crystal  space group  case  functional  remark  result
CoPtNi2(110) surface  P4mm  5.5 Å thick film  PBEsol  -  surface energy σ 2.53 J/m2
Mg4CdGeS4Te2  Cm  -  optB88-vdW  doubtful: it includes the strain energy of another functional's geometry  formation energy referenced to the P3m1 phases of Mg2CdS2Te and Mg2GeS2Te -6.076 meV atom⁻¹
LaScPt2Zn(100) surface  I-4m2  6.1 Å thick film  PET-OMAD-S (machine-learned potential)  -  surface energy σ 1.21 J/m2
ordered MoS0.5SeTe0.5  -  O substitutional on S (O_{S}) in a sheet, 1/6 substitution  r2SCAN+D3(BJ)-ATM  doubtful  E_vac − E_VBM 5.54 eV
rhombohedral diindium trioxide(0001) surface  -  4.9 Å thick film  LAK  doubtful: it includes the strain energy of another functional's geometry  surface energy σ 1.47 J/m2
Ag2Zn8Ga  C2/m  (001) surface, 12.7 Å film  PBEsol  -  density of states N(E) averaged over approximately EF ± 0.2 eV 0.270 states/eV per atom
NiPdSi  P-62m  -  MACE-MPA-0 (machine-learned potential)  -  Hill-averaged shear modulus GH 34.87 GPa; aggregate Young's modulus Y (VRH) 97.88 GPa; elastic stiffness constant C11 239.5 GPa; elastic stiffness constant C12 201.9 GPa; elastic stiffness constant C13 160.1 GPa; elastic stiffness constant C33 152.6 GPa
ordered Ga0.7Al0.3  P-1  neutral Ga vacancy defect (Vac_{Ga}) (site 2 of 4), supercell size: 30 atoms, chemical potential limit: Ga-rich  PBEsol  -  defect formation enthalpy ΔHf 0.28 eV
In2Ga2BAs5  Cm  -  MACE-MPA-0 (machine-learned potential)  -  B0 62 GPa
ordered Ta2.5Nb0.5Rh  P-4m2  neutral Ta vacancy defect (Vac_{Ta}) (site 1 of 2), relative to the pure elements, supercell of 32 atoms  HSE06  doubtful: it includes the strain energy of another functional's geometry  defect formation enthalpy ΔHf 3.85 eV
Ag2HgSI2(100) surface  Cmc2_1  20.3 Å thick film  PBEsol  -  EA 4.38 eV
tetragonal Ba2CaReO6  -  Tc substitutional on Re (Tc_{Re}), 1/4 substitution  PET-OMAD-S (machine-learned potential)  -  ΔE_sub 0.83 eV
SrCaAuAl(110) surface  Amm2  10.9 Å thick film  r2SCAN+D3(BJ)+SOC  doubtful: it includes the strain energy of another functional's geometry  surface energy σ 0.79 J/m2
Sc3MoN4  P2/c  -  TM  -  density of states N(E) averaged over approximately EF ± 0.4 eV 0.199 states/eV per atom
TiTa3Mo4  P4/mmm  Nb substituting for Ta (site 2 of 3), 1 in 12  PBEsol  -  density of states N(E) averaged over approximately EF ± 0.4 eV 0.973 states/eV per atom
AuGaSe2  P42/m  (101) surface, 17.6 Å film  HSEsol  -  E_vac − E_VBM 6.60 eV
thallium nickelate(001) surface  Pnma  10.4 Å thick film  r2SCAN  -  calculated energy gap 0.00 eV
Ti5Rh3  Im-3m  neutral Rh vacancy, 32-atom cell, Rh-rich  PBEsol  -  defect formation enthalpy ΔHf 2.86 eV
L21 Co2FeAl  -  Sn substitutional on Al (Sn_{Al}), 1/8 substitution  r2SCAN  -  ΔE_sub 1.43 eV
TaMnNi5Rh  Pmmm  -  PBEsol  -  net magnetization 0.51 μB/atom
Ni5SiSe2  I4/mmm  -  rVV10  -  elastic stiffness constant C33 71.65 GPa; elastic stiffness constant C44 30.43 GPa; ν (Hill average) 0.231
Fe5Co6Si  Immm  -  PBEsol  -  lattice parameter along the a axis 3.933 Å; length of lattice vector b 5.605 Å; c-axis lattice parameter 11.81 Å; calculated density 8.426 g/cm3; average nearest-neighbor distance 2.400 Å; shortest interatomic distance d_min 2.389 Å
ordered Mg0.75Zn0.25InAsSe  R3m  -  LDA  doubtful: it includes the strain energy of another functional's geometry  E_form -0.59 eV/atom
KNa2AsI6  R3  neutral K on the Na site (K_{Na}) (site 2 of 2), cell size N_atoms = 40  r2SCAN+D3(BJ)  -  calculated widest gap in the density of states around EF 2.831 eV; calculated energy separation between the highest filled and lowest empty states 2.831 eV